Calculated properties

| Compound | Method | Remark | Fragmentation energy at 0 K [eV] |
|---|---|---|---|
| gas-phase dissociation CoCp(CO)(SMe2)⁺ → Co(CO)(SMe2) + Cp⁺ | ωB97M-V//ωB97X-D3(BJ) | not checked against measurements; the double hybrid and the other functionals disagree | 5.60 |